Li2YSiN3 [P-1, no. 2] by r2SCAN → E_form -1.21 eV per atom
Ti2Os3As [P-3m1, no. 164] by r2SCAN → E_form -0.38 eV per atom
MnRhTe [F-43m, no. 216] by r2SCAN → E_form -0.45 eV per atom
Nb4WSi3 [I4/mcm, no. 140] by r2SCAN → E_form -0.63 eV per atom
CoNi2Sn2S2 [C2/m, no. 12] by r2SCAN → E_form -0.35 eV per atom
Th4ZrAgIn2 [I4/mcm, no. 140] by r2SCAN → E_form -0.22 eV per atom
Sn2GeO6 [P21/c, no. 14] by HSE06 → E_form -1.65 eV per atom
Mg2HfTi2CN4 [C2/m, no. 12] by r2SCAN → E_form -1.38 eV per atom
Cu2Ti5O12 [P-1] by r²SCAN+U+rVV10 → E_form -2.73 eV per atom
ThGa [I41/amd] by revTPSS → E_form -0.58 eV per atom
LiTl3Ag2Mg2Hg2S10 [C222] by r2SCAN → E_form -0.60 eV per atom
HfSn2 [Fddd, no. 70] by r2SCAN → E_form -0.17 eV per atom
RbBi3O5 [Pc] by PBEsol → E_form -1.25 eV per atom
La2ON [R-3m, no. 166] by r2SCAN → E_form -2.38 eV per atom
Pm8Al3N6 [P-3m1, no. 164] by r2SCAN → E_form -1.30 eV per atom
Y12Co35AlB24 [Cmmm] by r2SCAN → E_form -0.40 eV per atom
K4Tl2PbHg8CdS16 [F222, no. 22] by r2SCAN → E_form -0.53 eV per atom
HfTaRu2 [Fm-3m, no. 225] by r2SCAN → E_form -0.59 eV per atom
BeTe [Pnnm, no. 58] by r²SCAN+rVV10 → E_form -0.38 eV per atom
SrIr2O6 [P-31m, no. 162] by HSE06 → E_form -1.23 eV per atom
NbMoCo2Si2 [Pmn21, no. 31] by r2SCAN → E_form -0.55 eV per atom
In3Te4 [R-3m, no. 166] by r²SCAN+rVV10 → E_form -0.40 eV per atom
β-Ag2Te by r²SCANh → E_form -0.14 eV per atom; vs observed: formation enthalpy -37.24 kJ/mol, or -0.1287 eV/atom
BeSiAsP [Cc, no. 9] by r2SCAN → E_form -0.37 eV per atom